First-principles data

| Compound | Space group | Functional | Result |
|---|---|---|---|
| LuAuO2 | P63/mmc | r²SCAN | mass per unit volume 10.74 g/cm^3; energy relative to competing phases 57 meV atom⁻¹; cohesive energy 5.78 eV atom⁻¹ |
| HgBe2Te3 | I-4m2 | r2SCAN+rVV10 | mass per unit volume 6.38 g/cm^3; energy relative to competing phases 48 meV atom⁻¹; cohesive energy 2.98 eV atom⁻¹ |
| Mn2FeN3 | C2/c | r²SCAN | mass per unit volume 5.44 g/cm^3; energy relative to competing phases 34 meV atom⁻¹; cohesive energy 4.66 eV atom⁻¹ |
| UNi3 | P-4m2 | r²SCAN | mass per unit volume 12.52 g/cm^3; energy relative to competing phases 38 meV atom⁻¹; cohesive energy 5.07 eV atom⁻¹; DOS at E_F 1.01 per eV per atom |
| Rh2InAs | P21/c | r²SCAN | mass per unit volume 9.67 g/cm^3; energy relative to competing phases -8 meV atom⁻¹; cohesive energy 4.58 eV atom⁻¹; DOS at E_F 0.41 per eV per atom |
| Ba3As14 | R-3m | r2SCAN+rVV10 | mass per unit volume 3.68 g/cm^3; cohesive energy 3.23 eV atom⁻¹ |
| barium ruthenium trioxide | P3 | r²SCAN | mass per unit volume 6.48 g/cm^3; energy relative to competing phases 16 meV atom⁻¹; cohesive energy 5.40 eV atom⁻¹ |
| BiV3O9 | P21 | r²SCAN | mass per unit volume 4.05 g/cm^3; energy relative to competing phases 31 meV atom⁻¹; cohesive energy 5.50 eV atom⁻¹ |